* ScOF (scandium oxyfluoride) (space group Pbca): r2SCAN distance between the nearest scandium and oxygen atoms 2.08 Å, distance between the nearest scandium and fluorine atoms 2.13 Å
* Y2Ni3GaSn4 (space group P-4m2): r2SCAN resistivity–mean free path product along the worst axis 33.8 ×10⁻¹⁶ Ω m²